First-principles data

LiMg<sub>2</sub>Ge (space group Fm-3m, no. 225) was studied in LDA, where its DOS near E<sub>F</sub> (about ±0.2 eV) equals 0.472 states/eV per atom and its ⟨v<sub>F</sub>⟩ equals 7.814 10⁵ m/s. LiAg2 (space group P-3m1) was studied in WC, where its DOS near E<sub>F</sub> (about ±0.2 eV) equals 0.277 states/eV per atom and its ⟨v<sub>F</sub>⟩ equals 11.25 10⁵ m/s. TaVN<sub>2</sub> (space group P3m1, no. 156) was studied in LDA, where its DOS near E<sub>F</sub> (about ±0.2 eV) equals 0.412 states/eV per atom and its ⟨v<sub>F</sub>⟩ equals 2.708 10⁵ m/s. Within LAK, A15 Nb<sub>3</sub>Pb (remark: doubtful: the average over energy may be far from the value at the Fermi level itself, and can even change the other way) is found to have a DOS near E<sub>F</sub> (about ±0.2 eV) of 1.229 states/eV per atom.